- Mo substituting for Cu at the Σ5 (310)[001] symmetric tilt grain boundary in θ-CuAl2, 1.1 solutes per nm² of boundary: r²SCAN (remark: may include another fault beside the boundary; a lower, rearranged form isn't counted) shortest molybdenum-aluminum distance 2.59 Å, shortest molybdenum-copper distance 2.60 Å, Δδn (normal expansion, relative to clean GB) 0.05 Å